{"formula": "reaction Cu(CF3C(O)CC(CF3)O)(cod)* → Cu(cod)* + CF3C(O)CC(CF3)O* on Cu(111)", "case": "cod: 1,5-cyclooctadiene", "xc": "RPBE//rev-vdW-DF2", "remark": "no saddle, as the path falls straight to the products", "proposed-path barrier height above the adsorbed initial state [eV]": 0.15}
{"formula": "zinc blende BN", "case": "Cl substituting for N (ClN), 1 × 10²⁰ neutral defects per cubic centimeter", "xc": "PBEsol (partly with r2SCAN force constants) + T-matrix and Boltzmann transport", "remark": "the same calculation in r2SCAN missed its lab check; from a small supercell, whose images affect the defect strongly", "average inverse relaxation time for phonon-defect scattering at 3 THz [ns⁻¹]": 0.31, "average inverse relaxation time for phonon-defect scattering at 4 THz [ns⁻¹]": 1.1, "average inverse relaxation time for phonon-defect scattering at 6 THz [ns⁻¹]": 7.6, "average inverse relaxation time for phonon-defect scattering at 8 THz [ns⁻¹]": 44, "average inverse relaxation time for phonon-defect scattering at 12 THz [ns⁻¹]": 300, "average inverse relaxation time for phonon-defect scattering at 16 THz [ns⁻¹]": 180}